Calculated properties

Q: What does DFT-r2SCAN give for Sr11Ir4O24 (space group I41/a, No. 88)?
A: The square root of the c-axis mean-square displacement (MSD) of Sr at 298 K is 0.108 Å, the rms vibrational amplitude of strontium in a direction perpendicular to c at 298 K is 0.088 Å, the square root of the c-axis mean-square displacement (MSD) of Ir at 298 K is 0.067 Å, the rms vibrational amplitude of iridium in a direction perpendicular to c at 298 K is 0.064 Å, the square root of the c-axis mean-square displacement (MSD) of O at 298 K is 0.098 Å and the rms vibrational amplitude of oxygen in a direction perpendicular to c at 298 K is 0.101 Å.

Task: estimate the DFT-r2SCAN result for YAsS (space group Pnma, No. 62).
Answer: r.m.s. amplitude of vibration of sulfur parallel to the a axis at 298 K 0.078 Å, rms displacement of S along the b axis at 298 K 0.074 Å and square root of the c-axis mean-square displacement (MSD) of S at 298 K 0.075 Å

Q: What does DFT-r2SCAN give for InGeNbO6 (space group P42nm)?
A: The square root of the c-axis mean-square displacement (MSD) of O at 298 K is 0.067 Å and the rms vibrational amplitude of oxygen in a direction perpendicular to c at 298 K is 0.075 Å.

Task: estimate the r2SCAN+U result for Ba2CoF6 (space group P-1).
Answer: r.m.s. amplitude of vibration of barium parallel to the a axis at 298 K 0.093 Å, rms displacement of Ba along the b axis at 298 K 0.093 Å, square root of the c-axis mean-square displacement (MSD) of Ba at 298 K 0.097 Å, r.m.s. amplitude of vibration of cobalt parallel to the a axis at 298 K 0.083 Å, rms displacement of Co along the b axis at 298 K 0.083 Å and square root of the c-axis mean-square displacement (MSD) of Co at 298 K 0.085 Å

Q: What does DFT-r2SCAN give for YScN2 (space group R-3m, No. 166)?
A: The square root of the c-axis mean-square displacement (MSD) of Y at 298 K is 0.059 Å, the rms vibrational amplitude of yttrium in a direction perpendicular to c at 298 K is 0.053 Å, the square root of the c-axis mean-square displacement (MSD) of Sc at 298 K is 0.058 Å, the rms vibrational amplitude of scandium in a direction perpendicular to c at 298 K is 0.067 Å, the square root of the c-axis mean-square displacement (MSD) of N at 298 K is 0.066 Å and the rms vibrational amplitude of nitrogen in a direction perpendicular to c at 298 K is 0.067 Å.

Q: What does DFT-r2SCAN give for Sr2Cu(OH)6 (space group P21/c, No. 14)?
A: The r.m.s. amplitude of vibration of oxygen parallel to the a axis at 298 K is 0.113 Å, the rms displacement of O along the b axis at 298 K is 0.103 Å, the square root of the c-axis mean-square displacement (MSD) of O at 298 K is 0.102 Å, the r.m.s. amplitude of vibration of hydrogen parallel to the a axis at 298 K is 0.159 Å, the rms displacement of H along the b axis at 298 K is 0.156 Å and the square root of the c-axis mean-square displacement (MSD) of H at 298 K is 0.146 Å.

Q: What does r2SCAN+U give for ZnCoPdO4 (space group Imma, No. 74)?
A: The r.m.s. amplitude of vibration of palladium parallel to the a axis at 298 K is 0.058 Å, the rms displacement of Pd along the b axis at 298 K is 0.052 Å, the square root of the c-axis mean-square displacement (MSD) of Pd at 298 K is 0.056 Å, the r.m.s. amplitude of vibration of oxygen parallel to the a axis at 298 K is 0.077 Å, the rms displacement of O along the b axis at 298 K is 0.071 Å and the square root of the c-axis mean-square displacement (MSD) of O at 298 K is 0.075 Å.

Q: What does r2SCAN+rVV10 give for RbKZn2Sb2 (space group P-3m1, No. 164)?
A: The square root of the c-axis mean-square displacement (MSD) of Rb at 298 K is 0.135 Å, the rms vibrational amplitude of rubidium in a direction perpendicular to c at 298 K is 0.152 Å, the square root of the c-axis mean-square displacement (MSD) of K at 298 K is 0.135 Å, the rms vibrational amplitude of potassium in a direction perpendicular to c at 298 K is 0.149 Å, the square root of the c-axis mean-square displacement (MSD) of Zn at 298 K is 0.133 Å and the rms vibrational amplitude of zinc in a direction perpendicular to c at 298 K is 0.110 Å.

Q: What does r2SCAN+rVV10 give for C8H20Cu3N2O14P4 (space group P-1, No. 2)?
A: The r.m.s. amplitude of vibration of phosphorus parallel to the a axis at 298 K is 0.112 Å, the rms displacement of P along the b axis at 298 K is 0.077 Å, the square root of the c-axis mean-square displacement (MSD) of P at 298 K is 0.101 Å, the r.m.s. amplitude of vibration of oxygen parallel to the a axis at 298 K is 0.139 Å, the rms displacement of O along the b axis at 298 K is 0.101 Å and the square root of the c-axis mean-square displacement (MSD) of O at 298 K is 0.120 Å.

Q: What does r2SCAN+U give for BiCrGeO6 (space group P42nm, No. 102)?
A: The square root of the c-axis mean-square displacement (MSD) of O at 298 K is 0.061 Å and the rms vibrational amplitude of oxygen in a direction perpendicular to c at 298 K is 0.078 Å.

Task: estimate the r2SCAN+U result for Sr6YMn(BO3)6 (space group P-1, No. 2).
Answer: r.m.s. amplitude of vibration of oxygen parallel to the a axis at 298 K 0.095 Å, rms displacement of O along the b axis at 298 K 0.094 Å and square root of the c-axis mean-square displacement (MSD) of O at 298 K 0.097 Å

Q: What does r2SCAN+rVV10 give for K2CaMgSb2 (space group P-4m2, No. 115)?
A: The square root of the c-axis mean-square displacement (MSD) of Sb at 298 K is 0.122 Å and the rms vibrational amplitude of antimony in a direction perpendicular to c at 298 K is 0.115 Å.

Task: estimate the DFT-r2SCAN result for Co3Ga4 (space group R-3m, No. 166).
Answer: square root of the c-axis mean-square displacement (MSD) of Co at 298 K 0.073 Å, rms vibrational amplitude of cobalt in a direction perpendicular to c at 298 K 0.072 Å, square root of the c-axis mean-square displacement (MSD) of Ga at 298 K 0.075 Å and rms vibrational amplitude of gallium in a direction perpendicular to c at 298 K 0.077 Å

Q: What does DFT-r2SCAN give for PtSnS (space group Pca21, No. 29)?
A: The r.m.s. amplitude of vibration of sulfur parallel to the a axis at 298 K is 0.070 Å, the rms displacement of S along the b axis at 298 K is 0.069 Å and the square root of the c-axis mean-square displacement (MSD) of S at 298 K is 0.071 Å.

Q: What does r2SCAN+rVV10 give for AgGaTeSe (space group Cc, No. 9)?
A: The r.m.s. amplitude of vibration of silver parallel to the a axis at 298 K is 0.178 Å, the rms displacement of Ag along the b axis at 298 K is 0.183 Å, the square root of the c-axis mean-square displacement (MSD) of Ag at 298 K is 0.179 Å, the r.m.s. amplitude of vibration of gallium parallel to the a axis at 298 K is 0.124 Å, the rms displacement of Ga along the b axis at 298 K is 0.125 Å and the square root of the c-axis mean-square displacement (MSD) of Ga at 298 K is 0.122 Å.

Task: estimate the r2SCAN+U result for Co2(OH)3Br (space group C2/m, No. 12).
Answer: r.m.s. amplitude of vibration of cobalt parallel to the a axis at 298 K 0.095 Å, rms displacement of Co along the b axis at 298 K 0.096 Å, square root of the c-axis mean-square displacement (MSD) of Co at 298 K 0.096 Å, r.m.s. amplitude of vibration of oxygen parallel to the a axis at 298 K 0.104 Å, rms displacement of O along the b axis at 298 K 0.098 Å and square root of the c-axis mean-square displacement (MSD) of O at 298 K 0.102 Å

Task: estimate the DFT-r2SCAN result for Mg2HgCdS4 (space group I-42m, No. 121).
Answer: square root of the c-axis mean-square displacement (MSD) of Mg at 298 K 0.119 Å, rms vibrational amplitude of magnesium in a direction perpendicular to c at 298 K 0.118 Å, square root of the c-axis mean-square displacement (MSD) of Hg at 298 K 0.151 Å, rms vibrational amplitude of mercury in a direction perpendicular to c at 298 K 0.149 Å, square root of the c-axis mean-square displacement (MSD) of Cd at 298 K 0.129 Å and rms vibrational amplitude of cadmium in a direction perpendicular to c at 298 K 0.128 Å

Task: estimate the r2SCAN+rVV10 result for GaAl2Te3 (space group C2/m, No. 12).
Answer: r.m.s. amplitude of vibration of tellurium parallel to the a axis at 298 K 0.133 Å, rms displacement of Te along the b axis at 298 K 0.111 Å and square root of the c-axis mean-square displacement (MSD) of Te at 298 K 0.125 Å

Q: What does DFT-r2SCAN give for RbLi2Ga2(BO3)3 (space group P2/c)?
A: The r.m.s. amplitude of vibration of oxygen parallel to the a axis at 298 K is 0.130 Å, the rms displacement of O along the b axis at 298 K is 0.091 Å and the square root of the c-axis mean-square displacement (MSD) of O at 298 K is 0.108 Å.

Task: estimate the DFT-r2SCAN result for Mn4GaAl (space group P-1, No. 2).
Answer: r.m.s. amplitude of vibration of manganese parallel to the a axis at 298 K 0.083 Å, rms displacement of Mn along the b axis at 298 K 0.080 Å, square root of the c-axis mean-square displacement (MSD) of Mn at 298 K 0.084 Å, r.m.s. amplitude of vibration of gallium parallel to the a axis at 298 K 0.083 Å, rms displacement of Ga along the b axis at 298 K 0.085 Å and square root of the c-axis mean-square displacement (MSD) of Ga at 298 K 0.086 Å

Q: What does DFT-r2SCAN give for RbHf2(PO4)3 (space group R-3c)?
A: The square root of the c-axis mean-square displacement (MSD) of Rb at 298 K is 0.084 Å, the rms vibrational amplitude of rubidium in a direction perpendicular to c at 298 K is 0.214 Å, the square root of the c-axis mean-square displacement (MSD) of Hf at 298 K is 0.058 Å, the rms vibrational amplitude of hafnium in a direction perpendicular to c at 298 K is 0.065 Å, the square root of the c-axis mean-square displacement (MSD) of P at 298 K is 0.068 Å and the rms vibrational amplitude of phosphorus in a direction perpendicular to c at 298 K is 0.071 Å.

Task: estimate the DFT-r2SCAN result for BaSrZn2O2Se2 (space group P3m1).
Answer: square root of the c-axis mean-square displacement (MSD) of O at 298 K 0.098 Å, rms vibrational amplitude of oxygen in a direction perpendicular to c at 298 K 0.106 Å, square root of the c-axis mean-square displacement (MSD) of Se at 298 K 0.100 Å and rms vibrational amplitude of selenium in a direction perpendicular to c at 298 K 0.094 Å

Q: What does DFT-r2SCAN give for Y2WO6 (space group P2/c)?
A: The r.m.s. amplitude of vibration of yttrium parallel to the a axis at 298 K is 0.068 Å, the rms displacement of Y along the b axis at 298 K is 0.064 Å, the square root of the c-axis mean-square displacement (MSD) of Y at 298 K is 0.064 Å, the r.m.s. amplitude of vibration of tungsten parallel to the a axis at 298 K is 0.057 Å, the rms displacement of W along the b axis at 298 K is 0.052 Å and the square root of the c-axis mean-square displacement (MSD) of W at 298 K is 0.053 Å.

Task: estimate the DFT-r2SCAN result for BaMg2O3 (space group Immm, No. 71).
Answer: r.m.s. amplitude of vibration of oxygen parallel to the a axis at 298 K 0.081 Å, rms displacement of O along the b axis at 298 K 0.074 Å and square root of the c-axis mean-square displacement (MSD) of O at 298 K 0.084 Å

Task: estimate the r2SCAN+U result for Sr2FeUO6 (space group P21/c, No. 14).
Answer: r.m.s. amplitude of vibration of strontium parallel to the a axis at 298 K 0.089 Å, rms displacement of Sr along the b axis at 298 K 0.092 Å, square root of the c-axis mean-square displacement (MSD) of Sr at 298 K 0.090 Å, r.m.s. amplitude of vibration of iron parallel to the a axis at 298 K 0.078 Å, rms displacement of Fe along the b axis at 298 K 0.078 Å and square root of the c-axis mean-square displacement (MSD) of Fe at 298 K 0.074 Å

Task: estimate the DFT-r2SCAN result for Y3ONS2 (space group C2/m, No. 12).
Answer: r.m.s. amplitude of vibration of nitrogen parallel to the a axis at 298 K 0.072 Å, rms displacement of N along the b axis at 298 K 0.074 Å, square root of the c-axis mean-square displacement (MSD) of N at 298 K 0.082 Å, r.m.s. amplitude of vibration of sulfur parallel to the a axis at 298 K 0.097 Å, rms displacement of S along the b axis at 298 K 0.077 Å and square root of the c-axis mean-square displacement (MSD) of S at 298 K 0.084 Å

Task: estimate the DFT-r2SCAN result for Mg2MnCr3S8 (space group R-3m, No. 166).
Answer: square root of the c-axis mean-square displacement (MSD) of Mg at 298 K 0.096 Å, rms vibrational amplitude of magnesium in a direction perpendicular to c at 298 K 0.097 Å, square root of the c-axis mean-square displacement (MSD) of Mn at 298 K 0.083 Å, rms vibrational amplitude of manganese in a direction perpendicular to c at 298 K 0.092 Å, square root of the c-axis mean-square displacement (MSD) of Cr at 298 K 0.083 Å and rms vibrational amplitude of chromium in a direction perpendicular to c at 298 K 0.083 Å

Task: estimate the DFT-r2SCAN result for α-NaAlO2.
Answer: square root of the c-axis mean-square displacement (MSD) of Na at 298 K 0.076 Å, rms vibrational amplitude of sodium in a direction perpendicular to c at 298 K 0.084 Å, square root of the c-axis mean-square displacement (MSD) of Al at 298 K 0.061 Å, rms vibrational amplitude of aluminum in a direction perpendicular to c at 298 K 0.055 Å, square root of the c-axis mean-square displacement (MSD) of O at 298 K 0.064 Å and rms vibrational amplitude of oxygen in a direction perpendicular to c at 298 K 0.061 Å

Q: What does r2SCAN+U give for NiSiO3 (space group C2/c, No. 15)?
A: The r.m.s. amplitude of vibration of nickel parallel to the a axis at 298 K is 0.075 Å, the rms displacement of Ni along the b axis at 298 K is 0.074 Å, the square root of the c-axis mean-square displacement (MSD) of Ni at 298 K is 0.066 Å, the r.m.s. amplitude of vibration of silicon parallel to the a axis at 298 K is 0.062 Å, the rms displacement of Si along the b axis at 298 K is 0.069 Å and the square root of the c-axis mean-square displacement (MSD) of Si at 298 K is 0.062 Å.

Q: What does DFT-r2SCAN give for KLaSi(CN2)4 (space group P21212, No. 18)?
A: The r.m.s. amplitude of vibration of nitrogen parallel to the a axis at 298 K is 0.157 Å, the rms displacement of N along the b axis at 298 K is 0.122 Å and the square root of the c-axis mean-square displacement (MSD) of N at 298 K is 0.133 Å.

Q: What does DFT-r2SCAN give for D024 TiPd3?
A: The square root of the c-axis mean-square displacement (MSD) of Ti at 298 K is 0.078 Å, the rms vibrational amplitude of titanium in a direction perpendicular to c at 298 K is 0.077 Å, the square root of the c-axis mean-square displacement (MSD) of Pd at 298 K is 0.072 Å and the rms vibrational amplitude of palladium in a direction perpendicular to c at 298 K is 0.070 Å.

Task: estimate the DFT-r2SCAN result for BaInAlF6 (space group P3m1).
Answer: square root of the c-axis mean-square displacement (MSD) of Ba at 298 K 0.115 Å, rms vibrational amplitude of barium in a direction perpendicular to c at 298 K 0.118 Å, square root of the c-axis mean-square displacement (MSD) of In at 298 K 0.149 Å, rms vibrational amplitude of indium in a direction perpendicular to c at 298 K 0.128 Å, square root of the c-axis mean-square displacement (MSD) of Al at 298 K 0.114 Å and rms vibrational amplitude of aluminum in a direction perpendicular to c at 298 K 0.090 Å